Computed values

HSE06 on r2SCAN geometries predicts that an O atom (bonded to 4 In; 3.13 Å from the defect) at an O vacancy holding one H (charge -1; as H on metal; the missing O was bonded to 1 In, 1 Ga and 1 Zn; nearest metals Zn at 1.5 Å, Ga at 1.8 Å, In at 2.0 Å, Ga at 2.7 Å and Zn at 3.5 Å) in amorphous In-Ga-Zn oxide (In:Ga:Zn = 2:1:1) (remark: such values missed their lab check; a learned potential made the glass; the structure isn't a minimum in HSE06; it may ionize in a larger cell; metals trap two of the electrons, and in HSE06 such forms are almost never as stable as charge +1) has a ¹⁷O C_Q of 2.68 MHz.
DFT-r2SCAN predicts that an O atom (bonded to 1 In and 2 Zn at 1.92 to 2.05 Å) in amorphous mixed oxide of indium, gallium and zinc in the atomic proportions 2:1:2 (quenched structure 7, no defects) (remark: such values missed their lab check; a learned potential made the glass) has a ¹⁷O C_Q of 5.08 MHz and a quadrupolar asymmetry parameter ηQ of 0.84.
HSE06 on r2SCAN geometries gives an O atom (bonded to 3 In and 1 Zn; 3.39 Å from the defect) at interstitial H (charge +1; as a hydroxyl; nearest metals In at 2.6 Å, In at 2.7 Å, In at 2.8 Å, In at 2.9 Å and Ga at 3.1 Å) in amorphous mixed oxide of indium, gallium and zinc in the atomic proportions 4:2:3 (remark: such values missed their lab check; a learned potential made the glass) a ¹⁷O C_Q of -2.59 MHz.
HSE06 on r2SCAN geometries predicts that an O atom (bonded to 1 In, 1 Ga and 1 Zn at 1.82 to 2.14 Å) in amorphous mixed oxide of indium, gallium and zinc in the atomic proportions 1:4:1 (quenched structure 8, no defects) (remark: such values missed their lab check; a learned potential made the glass) has a ¹⁷O C_Q of 5.58 MHz.
HSE06 on r2SCAN geometries gives an O atom (bonded to 3 Ga and 1 Zn; 2.90 Å from the defect) at an O vacancy holding two H (charge +2; as one H on metal and a hydroxyl; the missing O was bonded to 3 Ga; nearest metals Ga at 1.8 Å, Ga at 2.0 Å, Ga at 2.2 Å, Ga at 3.1 Å and Zn at 3.6 Å) in Ga-Zn-O in the amorphous phase (Ga:Zn at. ratio 5:1) (remark: such values missed their lab check; a learned potential made the glass) a ¹⁷O C_Q of -2.27 MHz.
DFT-r2SCAN gives an O atom (bonded to 1 In, 2 Ga and 1 Zn at 1.83 to 2.42 Å) in amorphous mixed oxide of indium, gallium and zinc in the atomic proportions 2:3:1 (quenched structure 7, no defects) (remark: such values missed their lab check; a learned potential made the glass) a ¹⁷O C_Q of 4.24 MHz and a quadrupolar asymmetry parameter ηQ of 0.61.
DFT-r2SCAN gives an O atom (bonded to 4 In; 1.97 Å from the defect) at an O vacancy holding one H (charge +1; as H on metal; the missing O was bonded to 3 In and 1 Zn; nearest metals In at 1.8 Å, In at 2.0 Å, Zn at 2.2 Å, In at 2.4 Å and In at 3.4 Å) in In-Zn-O in the amorphous phase (In:Zn at. ratio 5:1) (remark: such values missed their lab check; a learned potential made the glass; includes a lasting rearrangement of the glass) a ¹⁷O C_Q of 2.50 MHz and a quadrupolar asymmetry parameter ηQ of 0.86.
LAK on r2SCAN geometries gives an O atom (bonded to 2 Ga and 1 Zn; 3.16 Å from the defect) at interstitial H (charge -1; as a hydroxyl; nearest metals Zn at 2.5 Å, Zn at 2.6 Å, Zn at 3.0 Å, Ga at 3.0 Å and Zn at 3.2 Å) in Ga-Zn-O in the amorphous phase (Ga:Zn at. ratio 1:1) (remark: such values missed their lab check; a learned potential made the glass; metals trap two of the electrons) a ¹⁷O C_Q of 5.60 MHz.
LAK on r2SCAN geometries predicts that an O atom (bonded to 2 Ga and 1 Zn; 3.04 Å from the defect) (the higher in coupling of 2 such) at an O vacancy (charge 0; the missing O was bonded to 1 Ga and 3 Zn; nearest metals Zn at 1.5 Å, Ga at 1.6 Å, Zn at 2.0 Å, Zn at 2.7 Å and Zn at 3.5 Å) in amorphous mixed oxide of indium, gallium and zinc in the atomic proportions 1:3:6 (remark: such values missed their lab check; a learned potential made the glass) has a ¹⁷O C_Q of 5.82 MHz.
HSE06 on r2SCAN geometries predicts that an O atom (of a hydroxyl; neighbours Zn at 2.00 Å (which has 4 O), In at 2.14 Å (5 O), In at 2.15 Å (5 O); H at 0.980 Å; 0.98 Å from the defect) at an O vacancy with two H 3.6 and 3.9 Å away (charge +2; as one H on metal and a hydroxyl; the missing O was bonded to 1 In and 3 Zn; the metals nearest to the vacant site are Zn at 1.7 Å, Zn at 2.2 Å, Zn at 2.2 Å, In at 2.5 Å and Zn at 3.0 Å) in amorphous mixed oxide of indium, gallium and zinc in the atomic proportions 2:1:3 (remark: such values missed their lab check; a learned potential made the glass) has a ¹⁷O C_Q of -5.46 MHz and a quadrupolar asymmetry parameter ηQ of 0.13.
HSE06 on r2SCAN geometries predicts that an O atom (bonded to 2 In and 2 Zn at 1.93 to 2.19 Å) in In-Zn-O in the amorphous phase (In:Zn at. ratio 2:1) (quenched structure 5, no defects) (remark: such values missed their lab check; a learned potential made the glass) has a ¹⁷O C_Q of -1.92 MHz.
LAK on r2SCAN geometries gives an O atom (bonded to 3 In and 1 Zn; 2.88 Å from the defect) at an O vacancy holding one H (charge -1; as H on metal; the missing O was bonded to 4 In; nearest metals In at 1.7 Å, In at 1.9 Å, In at 2.6 Å, In at 2.6 Å and In at 4.0 Å) in amorphous mixed oxide of indium, gallium and zinc in the atomic proportions 10:1:1 (remark: such values missed their lab check; a learned potential made the glass; it may ionize in a larger cell; metals trap two of the electrons, and in HSE06 such forms are almost never as stable as charge +1) a ¹⁷O C_Q of 2.93 MHz.
DFT-r2SCAN gives an O atom (bonded to 1 In and 3 Zn; 3.75 Å from the defect) at interstitial H (charge +1; as a hydroxyl; nearest metals Zn at 2.4 Å, Zn at 2.4 Å, Zn at 2.5 Å, Zn at 2.6 Å and In at 2.6 Å) in In-Zn-O in the amorphous phase (In:Zn at. ratio 1:2) (remark: such values missed their lab check; a learned potential made the glass; the sign means little, as η is near 1) a ¹⁷O C_Q of 2.69 MHz and a quadrupolar asymmetry parameter ηQ of 0.96.
DFT-r2SCAN predicts that an O atom (bonded to 2 In, 1 Ga and 1 Zn at 1.85 to 2.21 Å) in amorphous In-Ga-Zn oxide (In:Ga:Zn = 3:1:1) (defect-free, quenched sample 7) (remark: such values missed their lab check; a learned potential made the glass; the sign means little, as η is near 1) has a ¹⁷O C_Q of 1.96 MHz and a quadrupolar asymmetry parameter ηQ of 0.91.
LAK on r2SCAN geometries gives an O atom (bonded to 1 Ga and 2 Zn; to 2 Ga and 2 Zn without the defect; 2.45 Å from the defect) at an O vacancy (charge 0; the missing O was bonded to 2 Ga and 2 Zn; nearest metals Zn at 1.6 Å, Zn at 1.6 Å, Ga at 1.9 Å, Ga at 2.5 Å and Ga at 3.5 Å) in Ga-Zn-O in the amorphous phase (Ga:Zn at. ratio 2:1) (remark: such values missed their lab check; a learned potential made the glass) a ¹⁷O C_Q of 2.84 MHz.
HSE06 on r2SCAN geometries gives an O atom (bonded to 1 In and 2 Ga at 1.85 to 2.11 Å) (the higher in coupling of 2 such) in amorphous In-Ga oxide (In:Ga = 1:2) (defect-free, quenched sample 5) (remark: such values missed their lab check; a learned potential made the glass) a ¹⁷O C_Q of 6.09 MHz.
LAK on r2SCAN geometries predicts that an O atom (bonded to 2 In and 1 Zn; 3.07 Å from the defect) at an O vacancy holding one H (charge -1; as H on metal; the missing O was bonded to 3 In and 1 Zn; nearest metals In at 1.9 Å, Zn at 2.2 Å, In at 2.3 Å, In at 2.5 Å and Ga at 3.2 Å) in amorphous mixed oxide of indium, gallium and zinc in the atomic proportions 4:1:1 (remark: such values missed their lab check; a learned potential made the glass; it may ionize in a larger cell; metals trap two of the electrons, and in HSE06 such forms are almost never as stable as charge +1) has a ¹⁷O C_Q of 5.00 MHz.
LAK on r2SCAN geometries gives an O atom (bonded to 1 In and 2 Ga; 2.49 Å from the defect) at an O vacancy with one H 2.1 Å away (charge -1; as H on metal; the missing O was bonded to 1 In and 2 Ga; the metals nearest to the vacant site are Ga at 1.4 Å, In at 1.7 Å, Ga at 2.5 Å, Ga at 3.4 Å and Ga at 3.4 Å) in In-Ga-O in the amorphous phase (In:Ga at. ratio 1:1) (remark: such values missed their lab check; a learned potential made the glass; the structure isn't a minimum in HSE06; metals trap two of the electrons, and in HSE06 such forms are almost never as stable as charge +1) a ¹⁷O C_Q of 5.57 MHz.
HSE06 on r2SCAN geometries gives an O atom (bonded to 4 In; 2.77 Å from the defect) at an O vacancy holding one H (charge +1; as H on metal; the missing O was bonded to 3 In; nearest metals In at 2.0 Å, In at 2.5 Å, In at 3.2 Å, In at 3.3 Å and Ga at 3.5 Å) in amorphous mixed oxide of indium, gallium and zinc in the atomic proportions 3:2:1 (remark: such values missed their lab check; a learned potential made the glass) a ¹⁷O C_Q of -2.90 MHz.
HSE06 on r2SCAN geometries predicts that an O atom (bonded to 1 Ga and 3 Zn; 3.26 Å from the defect) at an O vacancy with one H 3.6 Å away (charge -1; as H on metal; the missing O was bonded to 2 In and 1 Zn; the metals nearest to the vacant site are Zn at 1.4 Å, Ga at 1.5 Å, In at 2.4 Å, Zn at 2.9 Å and Zn at 3.5 Å) in amorphous InGaZnO4 (cooled at 3 K/ps) (remark: such values missed their lab check; a learned potential made the glass; metals trap two of the electrons, and in HSE06 such forms are almost never as stable as charge +1; the sign means little, as η is near 1) has a ¹⁷O C_Q of -2.66 MHz.
LAK on r2SCAN geometries gives an O atom (bonded to 1 In and 2 Ga; 3.60 Å from the defect) at interstitial H (charge -1; as H on metal; nearest metals In at 1.7 Å, Ga at 2.3 Å, Ga at 2.7 Å, Ga at 2.9 Å and Ga at 3.0 Å) in amorphous In-Ga oxide (In:Ga = 1:5) (remark: such values missed their lab check; a learned potential made the glass; usually not the lowest form at this charge; includes a lasting rearrangement of the glass) a ¹⁷O C_Q of 4.43 MHz.
LAK on r2SCAN geometries predicts that an O atom (bonded to 4 In; 3.80 Å from the defect) at interstitial H (charge -1; as a hydroxyl; nearest metals In at 2.5 Å, In at 2.5 Å, In at 2.7 Å, Zn at 2.8 Å and In at 2.9 Å) in In-Zn-O in the amorphous phase (In:Zn at. ratio 1:1) (remark: such values missed their lab check; a learned potential made the glass; it may ionize in a larger cell; metals trap two of the electrons, and in HSE06 such forms are almost never as stable as charge +1) has a ¹⁷O C_Q of 2.26 MHz.
DFT-r2SCAN predicts that an O atom (bonded to 1 In, 1 Ga and 1 Zn; 3.10 Å from the defect) at an O vacancy holding two H (charge 0; as two H on metals; the missing O was bonded to 2 Ga and 1 Zn; nearest metals Ga at 1.7 Å, Zn at 2.6 Å, Ga at 2.6 Å, Ga at 3.1 Å and Ga at 3.1 Å) in amorphous mixed oxide of indium, gallium and zinc in the atomic proportions 1:2:1 (remark: such values missed their lab check; a learned potential made the glass; includes a lasting rearrangement of the glass) has a ¹⁷O C_Q of 5.54 MHz and a quadrupolar asymmetry parameter ηQ of 0.52.
DFT-r2SCAN predicts that an O atom (bonded to 1 Ga and 3 Zn; 3.95 Å from the defect) at an O vacancy holding one H (charge +1; as H on metal; the missing O was bonded to 1 Ga and 3 Zn; nearest metals Zn at 1.8 Å, Zn at 1.9 Å, Zn at 2.8 Å, Ga at 3.0 Å and Zn at 3.2 Å) in Ga-Zn-O in the amorphous phase (Ga:Zn at. ratio 1:2) (remark: such values missed their lab check; a learned potential made the glass; includes a lasting rearrangement of the glass) has a ¹⁷O C_Q of -2.92 MHz and a quadrupolar asymmetry parameter ηQ of 0.68.